| Compound | Space group | System | Functional | Remark | Result |
|---|---|---|---|---|---|
| BaO6Sr2Zn3 | C2, monoclinic | 3 GPa | DD-r²SCANH | - | theoretical bandgap energy 5.2 eV |
| HOScSe | P21/m, monoclinic | - | MACE-MPA-0 (machine-learned potential) | - | bulk modulus 68 GPa |
| Pb4S2SeTe | C2/m, monoclinic | - | DFT-LDA | doubtful: it includes the strain energy of another functional's geometry | formation energy -0.5 eV/atom |
| Hg4PbSe2Te3 | I-4m2, tetragonal | - | HISS | - | atomic volume 34 Å3/atom |